Computed values

Crystal  Space group  Case  Functional  Magnetic moment per atom [Bohr magnetons per atom]
Ti4CoCu8Al3  P4/mmm  under 4 GPa  r²SCAN  0.32
HgMnSSe  Cm  -  HSE06  1.25